DFT results

With PBEsol on HSE06 geometries, we obtain for In on Hf's site next to Ta on Hf's site in monoclinic HfO2 (P21/c) (charge -1, spin 1/2, about C1 symmetry, nucleus: O with 1 Hf at 2.01 Å, 1 Ta at 2.01 Å and 1 In at 2.24 Å, 2.01 Å from the atom with the most spin) an isotropic ¹⁷O hyperfine constant A_iso of 4.29 MHz, an anisotropic part b of the ¹⁷O hyperfine interaction (A∥ = a_iso + 2b) of -2.16 MHz and a ∫(ρ↑ − ρ↓) dV over the atom's Voronoi cell of 0.031 electrons.

Calculations on Nb incorporated on the Al sublattice in alpha-Al₂O₃ (charge -1, spin 3/2, about C3 symmetry, nucleus: O with 4 Al at 1.85 to 2.00 Å, 3.23 Å from the atom with the most spin, mean of 3 alike) with PBEsol on HSE06 geometries yield an isotropic ¹⁷O hyperfine constant A_iso of -1.54 MHz, an anisotropic part b of the ¹⁷O hyperfine interaction (A∥ = a_iso + 2b) of -0.47 MHz, an e²qQ/h for ¹⁷O of 2.13 MHz and a ∫(ρ↑ − ρ↓) dV over the atom's Voronoi cell of 0.015 electrons.

Calculations on the Nb–Cl complex (Nb_Zr–Cl_O) in monoclinic ZrO₂ (charge 0, spin 1, on the O site with 3 Zr at a mean 2.09 Å, about C1 symmetry, nucleus: O with 2 Zr at 2.04 to 2.08 Å and 1 Nb at 2.16 Å, 2.16 Å from the atom with the most spin) with PBEsol on HSE06 geometries yield an isotropic ¹⁷O hyperfine constant A_iso of 2.76 MHz, an anisotropic part b of the ¹⁷O hyperfine interaction (A∥ = a_iso + 2b) of -1.24 MHz, an e²qQ/h for ¹⁷O of -1.92 MHz and a ∫(ρ↑ − ρ↓) dV over the atom's Voronoi cell of 0.059 electrons.

With HSE, we obtain for Mg on Si's site next to Sn on Si's site in alpha-quartz SiO2 (P3221) (charge -1, spin 1/2, about C1 symmetry, nucleus: O with 1 Si at 1.60 Å and 1 Mg at 1.91 Å, 2.31 Å from the atom with the most spin) (remark: HSE06, which gave the structure, may spread the hole too far) an isotropic ¹⁷O hyperfine constant A_iso of -67.2 MHz, an anisotropic part b of the ¹⁷O hyperfine interaction (A∥ = a_iso + 2b) of -55.1 MHz, an e²qQ/h for ¹⁷O of -4.79 MHz, a ηQ of 0.86, a ∫(ρ↑ − ρ↓) dV over the atom's Voronoi cell of 0.337 electrons and a s-orbital spin population in the atom's PAW sphere of 0.011 electrons.

With r2SCAN on HSE06 geometries, we obtain for the C–C complex (C_O–C_O) in β-Ga₂O₃ (C2/m) (charge +1, spin 1/2, on the O site with 3 Ga at a mean 1.91 Å and the O site with 3 Ga at a mean 1.91 Å, about Ci symmetry, nucleus: O with 3 Ga at 1.83 to 1.92 Å, 2.9 Å from the atom with the most spin, mean of 2 alike) (remark: in a test radical the isotropic part was over 25% off the all-electron value) an isotropic ¹⁷O hyperfine constant A_iso of -7.94 MHz and an anisotropic part b of the ¹⁷O hyperfine interaction (A∥ = a_iso + 2b) of -2.37 MHz.

Calculations on the W–Al complex (W_Hf–Al_Zr) in HfZrO₄ (hafnium zirconium oxide) (Pc) (polar orthorhombic phase, Hf and Zr in alternate (001) planes, charge -1, spin 1, about C1 symmetry, nucleus: O with 1 W at 2.10 Å, 2 Zr at 2.15 to 2.27 Å and 1 Hf at 2.25 Å, 2.1 Å from the atom with the most spin) with DD-PBE0 on HSE06 geometries yield an isotropic ¹⁷O hyperfine constant A_iso of 1.14 MHz, an anisotropic part b of the ¹⁷O hyperfine interaction (A∥ = a_iso + 2b) of 1.90 MHz and a ∫(ρ↑ − ρ↓) dV over the atom's Voronoi cell of 0.062 electrons.

With PBEsol on HSE06 geometries, we obtain for Tc incorporated on the Ti sublattice in antiferrodistortive SrTiO₃ (charge -1, spin 1, about C2h symmetry, nucleus: O with 1 Ti at 1.87 Å, 1 Tc at 2.01 Å and 2 Sr at 2.70 to 2.71 Å, 2.01 Å from the atom with the most spin, mean of 2 alike) (remark: some of the distortion may be the host's own) an isotropic ¹⁷O hyperfine constant A_iso of 1.05 MHz, an anisotropic part b of the ¹⁷O hyperfine interaction (A∥ = a_iso + 2b) of 1.79 MHz, an e²qQ/h for ¹⁷O of -1.85 MHz and a ∫(ρ↑ − ρ↓) dV over the atom's Voronoi cell of 0.052 electrons.